Calculated properties

Q: What does r2SCAN meta-GGA give for ZrGa2Al (I-4m2)?
A: The E_form is -0.53 eV per atom.

Q: What does DFT (PBEsol) give for Sc3CO2 (C2/m)?
A: The modulus of elasticity in shear is 132 GPa and the Young's modulus E is 318 GPa.

Task: estimate the r2SCAN+rVV10 result for Mg4AlSbTe4 (I-4).
Answer: B0 39 GPa

Q: What does r2SCAN meta-GGA give for Ba6Zn2MnHfMo2O18 (I4/mmm)?
A: The largest atom-resolved magnetic moment is 2.48 μ_B, the μ_0M_s is 0.00 T and the lowest energy among non-FM spin configurations, referenced to FM is -8 meV per magnetic atom.

Task: estimate the r2SCAN+U result for NiU2O6 (P321).
Answer: V/N 13.2 A^3/atom

Q: What does DFT (PBEsol) give for ThTiO4 (I41/a)?
A: The modulus of elasticity in shear is 34 GPa and the Young's modulus E is 96 GPa.

Task: estimate the r2SCAN meta-GGA result for manganese aluminum (100) (Pmma).
Answer: specific surface energy 1.68 J m-2

Q: What does r2SCAN+rVV10 give for ScMgBi2 (P-3m1)?
A: The modulus of elasticity in shear is 17 GPa and the Young's modulus E is 47 GPa.

Task: estimate the r2SCAN meta-GGA result for Zr4SiCN4 (01-12) (R3m).
Answer: specific surface energy 2.08 J m-2

Measurements on Mn2As (phase not stated) find an ordered moment of 3.5 μB (for Mn, site II, neutron diffraction).
Q: What does r2SCAN meta-GGA give for Mn2As (Pm) (remark: the magnetic order is undecided)?
A: The largest atom-resolved magnetic moment is 4.04 μ_B, the μ_0M_s is 0.00 T, the abs(P(EF)) is 0.00 % and the lowest energy among non-FM spin configurations, referenced to FM is -93 meV per magnetic atom.

Task: estimate the r2SCAN meta-GGA result for delafossite LaCuO2.
Answer: magnetic moment 0.00 μB/atom

Task: estimate the r2SCAN+rVV10 result for KTiTe2 (R-3m).
Answer: E_form -1.03 eV per atom